Simulation summary

- Al2Au2Sr [I4/mmm, No. 139]: DFT (r2SCAN) width of the hyperbolic frequency range 0.00 eV, mean ε2 over 800–2500 nm (interband only, no Drude term) 24
- Nb14TaTi [Cmmm, No. 65]: DFT (r2SCAN) width of the hyperbolic frequency range 0.00 eV, mean ε2 over 800–2500 nm (interband only, no Drude term) 25